* BaAgIn2Sn (space group I4mm): DFT-r2SCAN net spin moment 0.00 μB per atom